Calculated properties

| compound | system | theory | distance between the Al and Br atoms of the bond being made [angstrom] | forming-bond Al-Br Mayer BO |
|---|---|---|---|---|
| saddle point for the gas-phase SiHBr$_{3}$ + AlH$_{3}$ → SiH$_{2}$Br$_{2}$ + AlH$_{2}$Br ligand-exchange reaction | on the S = 0 spin surface | ωB97X-D3(BJ) | 2.38 | 0.72 |